First-principles data

## CaY₃Zr₂N₆ [C2/m], (100)-oriented surface, 7.1 Å thick layer
HSE12s results
theoretical band gap: 0.00 eV

## CsBiSTe [R3m], (112̄0)-oriented surface, 10.9 Å thick layer
HSE results
EA: 2.39 eV

## In₂Ga₆Se₇S [P3m1], As at the Se position (As_Se) (site 3 of 7), substitution level 1/21
DFT-LDA results
remark: doubtful: it includes the strain energy of another functional's geometry
energy of substitution: 1.42 eV

## Au₂Cu₃ [I4/mmm]
PET-OMat-S (machine-learned potential) results
formation energy: -0.05 eV/atom

## Nb3Mo13 [Pm-3m], neutral Mo vacancy (site 4 of 4), 32-atom cell, Mo-rich
PET-OMAD-S (machine-learned potential) results
ΔEf: 3.02 eV

## Co₈Cu [I4/mmm]
PBEsol+DMFT results
largest lasting magnetic moment of any d shell in the paramagnetic regime: 0.918 μ_B
max. d-shell μ_inst: 1.660 μ_B

## CoNiInSb [P21], (100) surface, 14.6 Å film
DFT-LDA results
vacuum work function: 4.62 eV

## Pt₂S₃Se, neutral S-on-Se antisite defect (S_Se) in a sheet, 36-atom host supercell
DFT-LDA results
remark: doubtful
E_vac − E_VBM: 6.28 eV